{"formula": "Sr₂CoGeO₆", "sg": "I4/mmm", "xc": "r2SCAN+U", "remark": "the magnetic order is undecided", "magnetization M [μB/atom]": 0.30}
{"formula": "LiCuCdSiS₄", "sg": "I4̄", "xc": "HSEsol", "magnetization M [μB/atom]": 0.00}
{"formula": "BaY₄AcO₈", "sg": "Pmn2₁", "xc": "r²SCAN", "magnetization M [μB/atom]": 0.00}
{"formula": "Ba3SrO4", "sg": "Pm-3m", "xc": "r²SCAN", "magnetization M [μB/atom]": 0.00}
{"formula": "Ba24Ir(BO3)8P7", "sg": "P-3m1", "xc": "r²SCAN", "magnetization M [μB/atom]": 0.00}
{"formula": "TlSrHfSbO₆", "sg": "F4̄3m", "xc": "r²SCAN", "magnetization M [μB/atom]": 0.00}
{"formula": "Hf2O2N", "sg": "Immm", "xc": "r2SCAN+D4", "magnetization M [μB/atom]": 0.00}
{"formula": "La₆Ac₂O₁₀NF", "sg": "P2/m", "xc": "r²SCAN", "magnetization M [μB/atom]": 0.00}
{"formula": "FeTaO₄", "sg": "P2/c", "xc": "HSE06", "magnetization M [μB/atom]": 0.00}
{"formula": "WMoO₆", "sg": "R3", "xc": "r2SCAN+U", "magnetization M [μB/atom]": 0.00}
{"formula": "W2Ru3Os3", "sg": "P-3m1", "xc": "PBEsol", "magnetization M [μB/atom]": 0.00}
{"formula": "TiWC₂", "sg": "R3̄m", "xc": "r²SCAN", "magnetization M [μB/atom]": 0.00}
{"formula": "TiWCS2", "sg": "P3m1", "xc": "r2SCAN+rVV10", "magnetization M [μB/atom]": 0.00}
{"formula": "Cu₃HfTa₃O₁₁", "sg": "P6₃/m", "xc": "r2SCAN+U", "magnetization M [μB/atom]": 0.00}
{"formula": "Ni₂SiO₄ spinel", "xc": "r2SCAN+U+rVV10", "magnetization M [μB/atom]": 0.00}
{"formula": "stannite-type Cu₂CdSnTe₄", "xc": "r2SCAN+rVV10", "magnetization M [μB/atom]": 0.00}
{"formula": "Li₂IrO₃", "sg": "C2/c", "xc": "r²SCAN", "magnetization M [μB/atom]": 0.00}
{"formula": "HgFe₂O₄", "sg": "Fd3̄m", "xc": "r2SCAN+U", "magnetization M [μB/atom]": 0.00}
{"formula": "In2Ge2TeSe", "sg": "R3m", "xc": "r2SCAN+rVV10", "magnetization M [μB/atom]": 0.00}
{"formula": "Ti₂Sn₃TaSe₃S₃", "sg": "P6₃", "xc": "r2SCAN+rVV10", "magnetization M [μB/atom]": 0.00}
{"formula": "GeTa₂O₆", "sg": "P1", "xc": "r2SCANh", "magnetization M [μB/atom]": 0.00}
{"formula": "CoGa", "sg": "P2₁3", "xc": "PBEsol", "remark": "the magnetic order is undecided", "magnetization M [μB/atom]": 0.17}
{"formula": "TaNiSi", "sg": "F-43m", "xc": "r²SCAN", "magnetization M [μB/atom]": 0.00}
{"formula": "ZrTa₂O₇", "sg": "C2/c", "xc": "HSEsol", "magnetization M [μB/atom]": 0.00}
{"formula": "SnSe₂", "sg": "P1̄", "xc": "r2SCAN+rVV10", "magnetization M [μB/atom]": 0.00}
{"formula": "MgNb₂O₆", "sg": "I4₁/amd", "xc": "HSE06", "magnetization M [μB/atom]": 0.00}
{"formula": "NiZnSn", "sg": "F4̄3m", "xc": "r²SCAN", "magnetization M [μB/atom]": 0.00}
{"formula": "V16Si16As15Te", "sg": "P4mm", "xc": "r²SCAN", "magnetization M [μB/atom]": 0.00}
{"formula": "Sc₂V₂O₇", "sg": "Fd3̄m", "xc": "HSE06", "magnetization M [μB/atom]": 0.18}
{"formula": "HfTi₂O₆", "sg": "P1̄", "xc": "r2SCAN+rVV10", "magnetization M [μB/atom]": 0.00}
{"formula": "BaMg₂N₂", "sg": "P3̄m1", "xc": "r²SCAN", "magnetization M [μB/atom]": 0.00}
{"formula": "VSiAs", "sg": "P4/nmm", "xc": "r²SCAN", "magnetization M [μB/atom]": 0.00}